First-principles data

1. hexagonal CuYGe (P6̄m2, #187): GGA-PBEsol ρ_calc 6.718 g/cm^3, mean nearest-neighbour distance 2.608 Å, cell length a 4.145 Å, cell length c 3.739 Å, avg. NN distance at the Y site (12 neighbors) 3.037 Å
2. rhombohedral Co₃IrY₂ (R3̄m, #166): r²SCAN ρ_calc 9.316 g/cm^3, mean nearest-neighbour distance 2.673 Å, cell length a 4.969 Å, cell length c 13.68 Å, avg. NN distance at the Co site (6 neighbors) 2.554 Å